Relaxed structures from a DFT study of C on an inner site of N in free-standing monolayer MoSi2N4

They can include metastable forms and reference structures, such as a clean host or a free molecule. Learned potentials proposed many of the starting structures, and made any amorphous part.

A slab (CMo36N143Si72, charge -1), relaxed in rev-vdW-DF2:
252
Lattice="17.4158 0 0 -8.7079 15.0825 0 0 0 23" pbc="T T F"
N 1.454 0.837 7.977
N 4.357 0.836 7.978
N 7.257 0.837 7.983
N 10.158 0.837 7.983
N 13.059 0.836 7.979
N 15.962 0.837 7.977
N 0 3.354 7.977
N 2.902 3.351 7.985
N 5.805 3.351 7.984
N 8.708 3.351 7.983
N 11.611 3.351 7.984
N 14.514 3.351 7.985
N -1.451 5.868 7.979
N 1.451 5.868 7.978
N 4.353 5.865 7.984
N 7.256 5.865 7.984
N 10.159 5.865 7.984
N 13.062 5.865 7.984
N -2.902 8.38 7.982
N 0 8.381 7.982
N 2.902 8.38 7.982
N 5.805 8.379 7.983
N 8.708 8.379 7.984
N 11.611 8.379 7.983
N -4.353 10.893 7.982
N -1.451 10.893 7.982
N 1.451 10.893 7.982
N 4.353 10.893 7.982
N 7.256 10.893 7.984
N 10.16 10.893 7.983
N -5.802 13.405 7.978
N -2.901 13.406 7.982
N 0 13.406 7.982
N 2.901 13.406 7.982
N 5.803 13.405 7.979
N 8.708 13.407 7.985
Si 0 1.676 8.487
Si 2.902 1.674 8.494
Si 5.804 1.674 8.49
Si 8.708 1.675 8.49
Si 11.612 1.674 8.49
Si 14.514 1.674 8.494
Si -1.449 4.19 8.494
Si 1.449 4.19 8.494
Si 4.351 4.188 8.492
Si 7.255 4.189 8.491
Si 10.16 4.189 8.491
Si 13.065 4.188 8.492
Si -2.901 6.703 8.49
Si 0 6.703 8.49
Si 2.901 6.703 8.49
Si 5.804 6.703 8.491
Si 8.708 6.703 8.49
Si 11.612 6.703 8.491
Si -4.353 9.217 8.49
Si -1.451 9.217 8.49
Si 1.451 9.217 8.49
Si 4.353 9.217 8.49
Si 7.256 9.219 8.49
Si 10.16 9.218 8.49
Si -5.805 11.733 8.49
Si -2.902 11.731 8.49
Si 0 11.731 8.49
Si 2.902 11.731 8.49
Si 5.805 11.733 8.49
Si 8.708 11.734 8.492
Si -7.255 14.246 8.494
Si -4.354 14.245 8.49
Si -1.451 14.244 8.49
Si 1.451 14.244 8.49
Si 4.354 14.245 8.49
Si 7.255 14.246 8.494
N 0 1.676 10.22
N 2.914 1.664 10.23
N 5.807 1.674 10.231
N 8.708 1.675 10.231
N 11.608 1.674 10.231
N 14.502 1.664 10.23
N -1.446 4.205 10.23
N 1.446 4.205 10.23
N 4.354 4.189 10.232
N 7.257 4.189 10.232
N 10.159 4.189 10.232
N 13.062 4.189 10.232
N -2.902 6.706 10.231
N 0 6.708 10.231
N 2.902 6.706 10.231
N 5.805 6.704 10.231
N 8.708 6.703 10.231
N 11.611 6.704 10.231
N -4.353 9.218 10.231
N -1.451 9.219 10.231
N 1.451 9.219 10.231
N 4.353 9.218 10.231
N 7.256 9.217 10.231
N 10.16 9.217 10.231
N -5.802 11.73 10.231
N -2.901 11.73 10.231
N 0 11.731 10.231
N 2.901 11.73 10.231
N 5.802 11.73 10.231
N 8.708 11.731 10.232
N -7.241 14.241 10.23
N -4.349 14.242 10.231
N -1.45 14.243 10.231
N 1.45 14.243 10.231
N 4.349 14.242 10.231
N 7.241 14.241 10.23
Mo 0 -0.001 11.471
Mo 8.708 -0.001 11.478
Mo -1.452 2.514 11.471
Mo 1.452 2.514 11.471
Mo 4.355 2.511 11.477
Mo 7.257 2.513 11.477
Mo 10.159 2.513 11.477
Mo 13.061 2.511 11.477
Mo -2.901 5.03 11.477
Mo 0 5.033 11.48
Mo 2.901 5.03 11.477
Mo 5.804 5.027 11.477
Mo 8.708 5.027 11.477
Mo 11.612 5.027 11.477
Mo -4.353 7.542 11.477
Mo -1.451 7.544 11.478
Mo 1.451 7.544 11.478
Mo 4.353 7.542 11.477
Mo 7.256 7.542 11.477
Mo 10.16 7.541 11.477
Mo -5.804 10.056 11.477
Mo -2.902 10.056 11.478
Mo 0 10.056 11.478
Mo 2.902 10.056 11.478
Mo 5.804 10.056 11.477
Mo 8.708 10.056 11.477
Mo -7.254 12.57 11.477
Mo -4.352 12.568 11.478
Mo -1.45 12.568 11.478
Mo 1.45 12.568 11.478
Mo 4.352 12.568 11.478
Mo 7.254 12.57 11.477
Mo -5.801 15.08 11.48
Mo -2.901 15.081 11.478
Mo 2.901 15.081 11.478
Mo 5.801 15.08 11.48
C 0 1.676 12.71
N 2.905 1.672 12.728
N 5.808 1.674 12.724
N 8.708 1.675 12.723
N 11.608 1.674 12.724
N 14.511 1.672 12.728
N -1.449 4.193 12.728
N 1.449 4.193 12.728
N 4.354 4.189 12.722
N 7.257 4.189 12.722
N 10.159 4.189 12.722
N 13.062 4.189 12.722
N -2.903 6.706 12.724
N 0 6.709 12.725
N 2.903 6.706 12.724
N 5.805 6.704 12.722
N 8.708 6.703 12.722
N 11.611 6.704 12.722
N -4.353 9.218 12.723
N -1.451 9.219 12.724
N 1.451 9.219 12.724
N 4.353 9.218 12.723
N 7.256 9.217 12.722
N 10.16 9.217 12.722
N -5.803 11.729 12.723
N -2.901 11.73 12.724
N 0 11.731 12.725
N 2.901 11.73 12.724
N 5.803 11.729 12.724
N 8.708 11.731 12.721
N -7.253 14.245 12.728
N -4.349 14.242 12.725
N -1.45 14.243 12.724
N 1.45 14.243 12.725
N 4.349 14.242 12.726
N 7.253 14.245 12.728
Si 0 1.676 14.5
Si 2.895 1.671 14.469
Si 5.803 1.674 14.465
Si 8.708 1.675 14.465
Si 11.613 1.674 14.465
Si 14.521 1.671 14.47
Si -1.443 4.185 14.469
Si 1.443 4.185 14.469
Si 4.349 4.186 14.463
Si 7.255 4.188 14.464
Si 10.161 4.188 14.464
Si 13.067 4.186 14.463
Si -2.9 6.702 14.465
Si 0 6.702 14.467
Si 2.9 6.702 14.465
Si 5.804 6.702 14.464
Si 8.708 6.703 14.464
Si 11.612 6.702 14.464
Si -4.353 9.217 14.465
Si -1.451 9.217 14.466
Si 1.451 9.217 14.466
Si 4.353 9.217 14.465
Si 7.257 9.219 14.464
Si 10.159 9.219 14.464
Si -5.805 11.734 14.465
Si -2.903 11.731 14.466
Si 0 11.731 14.467
Si 2.903 11.731 14.466
Si 5.805 11.734 14.465
Si 8.708 11.737 14.462
Si -4.355 14.245 14.468
Si -1.452 14.245 14.466
Si 1.452 14.245 14.467
Si 4.355 14.245 14.468
Si -7.256 14.254 14.469
Si 7.256 14.254 14.469
N 1.466 0.829 15.022
N 4.358 0.837 14.974
N 7.258 0.838 14.972
N 10.158 0.838 14.972
N 13.058 0.837 14.974
N 15.95 0.829 15.023
N 0 3.369 15.022
N 2.902 3.351 14.972
N 5.805 3.352 14.97
N 8.708 3.352 14.97
N 11.611 3.352 14.97
N 14.514 3.351 14.973
N -1.452 5.869 14.973
N 1.452 5.869 14.973
N 4.354 5.865 14.97
N 7.257 5.865 14.97
N 10.159 5.865 14.97
N 13.062 5.865 14.97
N -2.903 8.38 14.972
N 0 8.381 14.973
N 2.903 8.38 14.972
N 5.805 8.379 14.97
N 8.708 8.379 14.97
N 11.61 8.379 14.97
N -4.353 10.892 14.972
N -1.451 10.893 14.973
N 1.451 10.893 14.973
N 4.353 10.892 14.972
N 7.257 10.893 14.969
N 10.159 10.893 14.969
N -5.802 13.404 14.973
N -2.901 13.406 14.974
N 0 13.406 14.973
N 2.901 13.406 14.974
N 5.802 13.404 14.974
N 8.708 13.408 14.972
